DFT results

Bi2AsS2 in C2/m, (010) surface, 6.1 Å film
functional: HISS
calculated minimum vertical band gap: 1.159 eV